According to r²SCAN+rVV10, a (100)-oriented Tl₂AlF₅ surface [P4/mmm] has a surface formation energy of 0.18 J m-2. At the r²SCAN+rVV10 level, Co₂Si [Pnma] shows a net spin moment of 0.50 Bohr magnetons per atom.